Calculated properties

formula & space group & system & theory & remark & mean electron mass [m_e] \\
\hline
Ba3SrCa2O6 & P-62m & - & DFT (PBEsol) & - & 0.64 \\
CsK$_3$Sc$_4$Te$_8$ & Imm2, no. 44 & - & DFT (PBEsol) & doubtful & 0.60 \\
MgHgSi$_2$P$_4$ & I-4, no. 82 & - & HSE06 hybrid DFT & - & 0.33 \\
LiCrBr$_4$ & P2/m, no. 10 & two-dimensional crystal, 3 layers & LDA+U & - & 0.93 \\
ordered MgAs$_{0.5}$P$_{3.5}$ & P1, no. 1 & - & r2SCAN meta-GGA & - & 0.42 \\
Cd$_4$HgSeTe$_4$ & Cm, no. 8 & - & TM & doubtful: the gap is so narrow that the bands may be inverted & 0.04 \\
MgZn$_3$C$_4$N$_8$ & C2, no. 5 & - & r2SCAN meta-GGA & - & 0.75 \\
Cd$_4$Si$_3$GeP$_4$As$_4$ & P1, no. 1 & - & r2SCAN meta-GGA & - & 0.13 \\
K$_2$NaNbSe$_4$ & I-42m, no. 121 & - & HISS & - & 0.86 \\
CsIBr & Cm, no. 8 & - & WC & doubtful & 1.00 \\
Li$_3$Hg$_2$In$_3$Se$_6$S$_2$ & P1, no. 1 & - & HISS & - & 0.20 \\
AgZn$_2$AlS$_4$ & I-42m, no. 121 & - & r2SCAN meta-GGA & - & 0.22 \\
SnZnS$_2$ & P6$_3$mc, no. 186 & two-dimensional crystal, 1 layer & rVV10 & - & 0.81 \\
HgGaTeI & P3m1, no. 156 & two-dimensional crystal, 2 layers & optB88-vdW & - & 0.12 \\
Mg4 S1 Se1 Te2 & I-4 & - & SCAN+rVV10 & - & 0.22 \\
As$_3$Se$_2$SCl$_3$ & R3, no. 146 & - & DFT-LDA & - & 0.32 \\
AcLaTl$_2$Te$_2$Se$_2$ & P2/m, no. 10 & - & DFT (PBEsol) & - & 0.76 \\
Sr$_7$CaNi$_2$S$_{12}$ & R32, no. 155 & - & HSE06 hybrid DFT & - & 0.64 \\
Sr$_3$SnGe$_2$F$_{18}$ & Immm, no. 71 & - & r2SCAN meta-GGA & - & 0.78 \\
NbSe2Cl2 & P-1 & sheet, 1 layer & BEEF-vdW & - & 1.35 \\
ordered AlP$_{0.8}$Sb$_{0.2}$ & Cm, no. 8 & - & r²SCAN+SOC & doubtful & 0.33 \\
Cd$_4$HgS$_4$Te & Cm, no. 8 & - & r²SCAN+rVV10 & - & 0.10 \\
Sr$_3$MgC$_8$ & Cm, no. 8 & - & BEEF-vdW & - & 0.64 \\
CsNa$_2$TaSe$_3$S & Cm, no. 8 & - & DFT (PBEsol) & - & 0.97 \\